Calculated properties

InB3NP3 (space group Pm) | HSE06 | electronic DOS in a window of about ±0.2 eV centered on the Fermi energy: 0.133 states/eV per atom
Y4InS3 (space group I4/mmm) | r2SCAN | electronic DOS in a window of about ±0.2 eV centered on the Fermi energy: 0.249 states/eV per atom | shear modulus (VRH average): 48.80 GPa | VRH Young's modulus: 121.3 GPa | elastic modulus C11: 185.4 GPa | elastic modulus C12: 25.22 GPa | elastic modulus C13: 23.31 GPa
MgGe2 (space group R-3m) | LDA (VWN) | electronic DOS in a window of about ±0.2 eV centered on the Fermi energy: 0.268 states/eV per atom | Fermi velocity averaged over the Fermi surface: 7.913 10⁵ m/s
GaMg₄Zn (space group P4/mmm) | LDA (VWN) | electronic DOS in a window of about ±0.2 eV centered on the Fermi energy: 0.392 states/eV per atom
CdMnPdTi (space group Pmmm) | r2SCAN (remark: doubtful) | electronic DOS in a window of about ±0.2 eV centered on the Fermi energy: 0.690 states/eV per atom | Fermi velocity averaged over the Fermi surface: 3.610 10⁵ m/s | spin polarization ratio near the Fermi energy: -20.35 % | maximum spin magnetic moment on a single atom: 3.234 μ_B
Nb₇Pt (space group I4/mmm) | LAK | electronic DOS in a window of about ±0.2 eV centered on the Fermi energy: 0.685 states/eV per atom
Co₃MnPt₂ (space group C2/m) | HISS | electronic DOS in a window of about ±0.2 eV centered on the Fermi energy: 0.216 states/eV per atom | spin polarization ratio near the Fermi energy: -17.68 % | maximum spin magnetic moment on a single atom: 4.143 μ_B
AlCu₂Pd₄Y (space group R3̄m) | r2SCAN | electronic DOS in a window of about ±0.2 eV centered on the Fermi energy: 0.396 states/eV per atom
C₂CrHf₄N₃ (space group I4mm) | PBEsol (remark: not the ground state) | electronic DOS in a window of about ±0.2 eV centered on the Fermi energy: 0.386 states/eV per atom | spin polarization ratio near the Fermi energy: 33.02 % | maximum spin magnetic moment on a single atom: 1.914 μ_B
Mn₅Ni (space group P6̄2m) | PBEsol | electronic DOS in a window of about ±0.2 eV centered on the Fermi energy: 1.280 states/eV per atom
S₃SnTeTi, 2D slab, constrained to the ZrSnTeS₃ lattice | HSE06 | electronic DOS in a window of about ±0.2 eV centered on the Fermi energy: 0.156 states/eV per atom
PSe₅Zr₄ (space group C2/m) | r2SCAN | electronic DOS in a window of about ±0.2 eV centered on the Fermi energy: 0.318 states/eV per atom
Hf4Fe3Ir (space group P4/mmm) | vdW-DF-cx | electronic DOS in a window of about ±0.2 eV centered on the Fermi energy: 0.597 states/eV per atom | maximum spin magnetic moment on a single atom: 0.515 μ_B
ordered Y₂Se₀.₅Te₂.₅ (space group C2/m) | PBEsol | electronic DOS in a window of about ±0.2 eV centered on the Fermi energy: 0.178 states/eV per atom | shear modulus (VRH average): 19.05 GPa | VRH Young's modulus: 47.87 GPa | VRH Poisson's ratio: 0.256 | longitudinal sound speed in the polycrystalline material: 3.238 km/s | aggregate shear-wave velocity VS: 1.853 km/s
ordered In₀.₅Ga₀.₅Bi (space group C2/m), biaxial ε∥ = +2.4%, (001) plane | SOGGA | electronic DOS in a window of about ±0.2 eV centered on the Fermi energy: 0.433 states/eV per atom
MoRuGe (space group P-6m2) | PBEsol | electronic DOS in a window of about ±0.2 eV centered on the Fermi energy: 0.358 states/eV per atom | Fermi velocity averaged over the Fermi surface: 5.376 10⁵ m/s | shear modulus (VRH average): 101.5 GPa | VRH Young's modulus: 268.8 GPa | elastic modulus C11: 448.8 GPa | elastic modulus C12: 272.7 GPa